Calculations on a Mo atom (in C5MoO5; bonded to 5 C, and to 2 Ta of the surface) of the adsorbed product of the step Mo(CO)6 → Mo(CO)5* + CO* on adsorbate-free Ta(110) (surface concentration Γ = 0.81 nm⁻²) with r2SCAN ΔSCF on r2SCAN+rVV10 geometries (remark: not checked against measurements; the product may have lower forms; less sure for a transition metal in a compound) yield a Mo 3d5/2 core-level shift vs. Mo bonded to 6 C in gaseous molybdenum hexacarbonyl (adsorbate-free surface work function added) of -2.08 eV, an initial-state part of the Mo 3d5/2 shift (relative to Mo bonded to 6 C in gaseous hexacarbonylmolybdenum, after adding the adsorbate-free surface's work function) of 0.66 eV and a final-state (screening) part of the Mo 3d5/2 shift (relative to Mo bonded to 6 C in gaseous hexacarbonylmolybdenum, after adding the adsorbate-free surface's work function) of -2.74 eV.